DFT results

monoclinic MnZn4S5 [Cm]; r2SCAN meta-GGA; highest spin moment in any atom-centred sphere: 4.14 Bohr magnetons
orthorhombic Fe4Zr3Ge2Si2 [Immm]; r2SCAN meta-GGA; highest spin moment in any atom-centred sphere: 2.28 Bohr magnetons; relative energy of the lowest-lying non-altermagnetic spin structure (lowest altermagnet taken as zero): -143 meV per magnetic atom
monoclinic CoAcSbO6 [C2]; r2SCAN+U; highest spin moment in any atom-centred sphere: 0.97 Bohr magnetons
clinopyroxene MnSrGe2O6; r2SCAN+U; highest spin moment in any atom-centred sphere: 4.25 Bohr magnetons
orthorhombic WIrRbO6 [Imma]; r2SCAN meta-GGA; highest spin moment in any atom-centred sphere: 0.67 Bohr magnetons; mean spin-splitting energy over the uppermost 1 eV of the occupied bands: 0.048 eV; mean spin-splitting energy over the first 1 eV of the unoccupied bands: 0.037 eV; maximum current spin polarization: 57 %; relative energy of the lowest-lying non-altermagnetic spin structure (lowest altermagnet taken as zero): 1.8 meV per magnetic atom
tetragonal AuSb2O6 [P42/mnm]; r2SCAN meta-GGA; highest spin moment in any atom-centred sphere: 0.45 Bohr magnetons
cubic AmLiRb2Cl6 [Fm-3m]; r2SCAN+rVV10; highest spin moment in any atom-centred sphere: 5.70 Bohr magnetons
hexagonal La7Ge3 [P63mc]; r2SCAN meta-GGA; highest spin moment in any atom-centred sphere: 0.30 Bohr magnetons; mean spin-splitting energy over the uppermost 1 eV of the occupied bands: 0.011 eV; mean spin-splitting energy over the first 1 eV of the unoccupied bands: 0.011 eV; maximum current spin polarization: 0.0 %; relative energy of the lowest-lying non-altermagnetic spin structure (lowest altermagnet taken as zero): 47 meV per magnetic atom
monoclinic ZnCu4Mn [C2/m]; r2SCAN meta-GGA; highest spin moment in any atom-centred sphere: 3.80 Bohr magnetons
tetragonal Pt2VTi [P4/mmm]; r2SCAN meta-GGA; highest spin moment in any atom-centred sphere: 1.80 Bohr magnetons
Cr12Al17 [I-43m]; r2SCAN meta-GGA; highest spin moment in any atom-centred sphere: 2.58 Bohr magnetons; mean spin-splitting energy over the uppermost 1 eV of the occupied bands: 0.035 eV; mean spin-splitting energy over the first 1 eV of the unoccupied bands: 0.039 eV; relative energy of the lowest-lying non-altermagnetic spin structure (lowest altermagnet taken as zero): 0.4 meV per magnetic atom
rhombohedral RbUBr6 (rubidium hexabromouranate(V)) [R-3]; r2SCAN+rVV10; highest spin moment in any atom-centred sphere: 1.20 Bohr magnetons
monoclinic NiYSrSe3 [C2/m]; r2SCAN meta-GGA; highest spin moment in any atom-centred sphere: 0.86 Bohr magnetons
monoclinic Al3Mn4Ta2C3 [C2/c]; r2SCAN meta-GGA; highest spin moment in any atom-centred sphere: 2.15 Bohr magnetons; relative energy of the lowest-lying non-altermagnetic spin structure (lowest altermagnet taken as zero): -25 meV per magnetic atom
tetragonal In3Rh4Fe [P4/mmm]; r2SCAN meta-GGA; highest spin moment in any atom-centred sphere: 3.47 Bohr magnetons
tetragonal Al2Ir2CoHf2Mg [P-4m2]; r2SCAN meta-GGA; highest spin moment in any atom-centred sphere: 1.58 Bohr magnetons
Ag2Mn2GeS6 [C2/m]; r2SCAN meta-GGA; highest spin moment in any atom-centred sphere: 3.66 Bohr magnetons
FeTiNbO6 [P42nm]; r2SCAN+U; highest spin moment in any atom-centred sphere: 4.01 Bohr magnetons; relative energy of the lowest-lying non-altermagnetic spin structure (lowest altermagnet taken as zero): -9.3 meV per magnetic atom
monoclinic FeZn2SbO6 [P21/m]; r2SCAN+U; highest spin moment in any atom-centred sphere: 4.02 Bohr magnetons; relative energy of the lowest-lying non-altermagnetic spin structure (lowest altermagnet taken as zero): -7.2 meV per magnetic atom
triclinic V2AuO6 [P-1]; r2SCAN+U; highest spin moment in any atom-centred sphere: 0.37 Bohr magnetons
sternbergite (Fe2AgS3); r2SCAN meta-GGA; highest spin moment in any atom-centred sphere: 3.21 Bohr magnetons; relative energy of the lowest-lying non-altermagnetic spin structure (lowest altermagnet taken as zero): -12 meV per magnetic atom
antifluorite CoLi6O4; r2SCAN+U; highest spin moment in any atom-centred sphere: 2.47 Bohr magnetons
rhombohedral MnCaTl2Cl6 [R-3]; r2SCAN+U+rVV10; highest spin moment in any atom-centred sphere: 4.48 Bohr magnetons
tetragonal Ru2MnZr3 [P4/mmm]; r2SCAN meta-GGA; highest spin moment in any atom-centred sphere: 3.13 Bohr magnetons